Formula & Symmetry & Case & Theory & Result \\
\hline
Sc2Mg2Zr4Nb2Al9 & R-3m & - & r2SCAN & magnetic moment 0.00 μB/atom \\
CuZn2CoS4 & I-42m & - & r2SCAN & magnetic moment 0.25 μB/atom \\
Sr2CaFeSi4O12 & C2 & - & r2SCAN & density 3.87 g/cm³; energy above competing phases 39 meV/atom; cohesive energy 6.15 eV/atom \\
InNbMoO7 & Pca21 & - & r2SCAN+rVV10 & magnetic moment 0.00 μB/atom \\
Nb2Ge & Pnma & elements: metals & PBEsol & energy of the cheapest swap of two unlike atoms 3.94 eV \\
Nb11Pd9Te4 & C2/m & - & r2SCAN & bulk modulus 47 GPa \\
Y2GaSbSe & R-3m & - & r2SCAN & formation energy -1.30 eV/atom \\
ordered Mg1.5Zn0.5SbN3 & P2_1 & - & r2SCAN+rVV10 & density 4.86 g/cm³; energy above competing phases 30 meV/atom; cohesive energy 3.90 eV/atom \\